DFT results

IrYbSr3O6 (R-3c) by r2SCAN meta-GGA -> calculated VBM–CBM gap 0.41 eV
Eu3B2O6F3 (C2/c) by r2SCAN meta-GGA -> E_above_hull 31 meV atom⁻¹, energy of cohesion 6.03 eV/atom, ρ_calc 6.32 g/cc
In2Hf5C3 (R-3m) by r2SCAN meta-GGA -> intraband plasma frequency 3.72 eV, rms Fermi velocity ⟨v_F²⟩^(1/2) 6.28 ×10⁵ m/s, ρλ 23.4 ×10⁻¹⁶ Ω m², ωp,min 1.34 eV, largest principal value of ωp 4.45 eV, figure of merit ρλ along the optimal transport axis 16.5 ×10⁻¹⁶ Ω m²
In5ZnTe8 (C2) by r2SCAN+rVV10 -> G-modulus 8.1 GPa, Young's modulus of elasticity 21.6 GPa, Poisson ratio (ν) 0.34, ρ_calc 5.64 g/cc, inverse volume compressibility 21.8 GPa, universal anisotropy index A^U 0.77